LiNbO₃ (R3c), LiNbO₃-type crystal, [011̄1̄] shear loading on (011̄2), cell otherwise free to relax; r2SCAN; separation of the lithium–oxygen neighbours most extended by the load when sheared to 0% strain: 2.238 Å; separation of the lithium–oxygen neighbours most extended by the load when sheared to 1.4% strain: 2.248 Å; separation of the lithium–oxygen neighbours most extended by the load when sheared to 3.5% strain: 2.261 Å; separation of the lithium–oxygen neighbours most extended by the load when sheared to 7% strain: 2.281 Å; separation of the lithium–oxygen neighbours most extended by the load when sheared to 10.5% strain: 2.329 Å; separation of the lithium–oxygen neighbours most extended by the load when sheared to 12.2% strain: 2.370 Å
LiTaO₃ (R3c), LiNbO3-type structure, in hydrostatic tension; r2SCAN; interatomic distance of the most elongated Li-O neighbor pair at 0% average linear strain: 2.034 Å; interatomic distance of the most elongated Li-O neighbor pair at 0.8% average linear strain: 2.078 Å; interatomic distance of the most elongated Li-O neighbor pair at 2% average linear strain: 2.155 Å; interatomic distance of the most elongated Li-O neighbor pair at 4% average linear strain: 2.332 Å; interatomic distance of the most elongated Li-O neighbor pair at 4.5% average linear strain: 2.387 Å; interatomic distance of the most elongated Li-O neighbor pair at 5% average linear strain: 2.450 Å